Computed values

Formula; Case; Method; Ta–N nearest-neighbour bond length for charge -3 [Å]; Ta off-site displacement, q = -3 [Å]
β-Si3N4; Ta substituting for Si; DD-RSH-CAM; 1.79; 0.80